Calculated properties

formula  case  functional  remark  Ru 3d5/2 core-level binding energy relative to E_F (calibrated against one experimental peak) [eV]
bare Mo(110)  Ru atom (bonded to 7 C, and to 3 Mo of the surface) of intact adsorbed (2,4-dimethylpentadienyl)(ethylcyclopentadienyl)ruthenium, coverage 0.89 per nm²  r2SCAN ΔSCF on r2SCAN+rVV10 geometries  its lab check passed, but had no case like this; partly dissociated, with a bond stretched by over 18%; its calibration, in a metal, may not carry over; less sure for a transition metal in a compound  279.90
pristine NiSi(010) in the Pnma setting with b as the smallest lattice parameter  Ru atom (bonded to H and 6 C, and to 2 Si and Ni of the surface) of intact adsorbed Ru(EtCp)2, surface coverage 0.44 nm⁻²  RPBE ΔSCF on r2SCAN+rVV10 geometries  its lab check passed, but had no case like this; the thin slab distorts; the surface is metastable, as it has a lower form; partly dissociated, with a bond stretched by over 18%; its calibration, in a metal, may not carry over; less sure for a transition metal in a compound  280.01